Computed values

Ga$_2$Al$_3$BSb$_2$As$_4$ [Cm, no. 8] by r²SCAN -> E$_{mix}$ (ref. Ga$_2$Al$_3$BAs$_6$ and Ga$_2$Al$_3$BSb$_6$, both Cm) 52.06 meV atom⁻¹
anatase (TiO$_2$), neutral O monovacancy (VO), 30-atom cell by WC (remark: doubtful) -> net spin magnetisation per cell 0.211 μ_B, max. atomic spin moment m$_s$ 0.058 μ_B
MgMnVP$_2$O$_8$F$_2$ [P$\bar{1}$, no. 2], neutral O monovacancy (v$_\text{O}$) (site 3 of 4), 30-atom cell by GGA-PBEsol -> computed energy of the lowest unoccupied state relative to the highest occupied state 0.000 eV
SrRh$_2$P$_2$ [I4/mmm, no. 139], neutral P self-interstitial (P$_\text{i}$), 25-atom cell by r²SCAN -> maximum change in position of a host atom 0.449 Å
AuSb$_2$S$_2$ [P$\bar{1}$, no. 2] by DFT-LDA -> DOS within ~0.4 eV of E$_F$ 0.248 states/eV per atom
HgBiAs, (11$\bar{2}$0)-oriented slab, about 8 Å thick by HSE (remark: doubtful: this k-mesh is coarse for a metal) -> E$_{vac}$ − E$_{CBM}$ 3.66 eV
Re$_3$As$_7$ [Im$\bar{3}$m, no. 229] by GGA-PBEsol -> DOS within ~0.4 eV of E$_F$ 0.474 states/eV per atom
CrPt [P4/mmm, no. 123] by r²SCAN (remark: not the ground state) -> DOS within ~0.4 eV of E$_F$ 1.080 states/eV per atom, spin polarization near the Fermi level 24.55 %, max. atomic spin moment m$_s$ 1.738 μ_B; vs lab value: CrPt (CuAuI type, P4/mmm): ordered moment 2.24 μB (for Cr, 300 K, atomically ordered)
HfTa$_2$TiSe$_8$ [Cm, no. 8], isolated sheet, 2 layers by DFT-LDA -> DOS within ~0.2 eV of E$_F$ 0.484 states/eV per atom
Pd$_4$Te [P$\bar{4}$2$_1$c, no. 114] by rev-vdW-DF2 -> cell volume per atom 17.2 Å³/atom
(11$\bar{2}$0) InSiO$_3$ surface [P$\bar{3}$1m, no. 162], 4.8 Å film by GGA-PBEsol -> surface energy σ 0.86 J/m^2
LaCoIn$_5$ [P4/mmm, no. 123], Pd incorporated on the Co sublattice (PdCo), 1 in 4 by r²SCAN -> energy of substitution -1.66 eV
Ag$_9$In$_5$ [P3m1, no. 156], Cd incorporated on the In sublattice (CdIn) (site 4 of 5), 20% Cd by SOGGA -> DOS within ~0.4 eV of E$_F$ 0.323 states/eV per atom
ZrCo2Al [Fm-3m], (110) surface, 4.2 Å film by HSE (remark: doubtful: it includes the strain energy of another functional's geometry) -> surface energy σ 2.03 J/m^2
AgCd$_2$GaTe$_4$ [Pm, no. 6] by LDA+U -> cell volume per atom 31.3 Å³/atom
(001) Tl$_2$Pd$_3$Se$_4$ surface [Fmmm, no. 69], 12.0 Å film by r²SCAN -> computed minimum direct energy gap 0.796 eV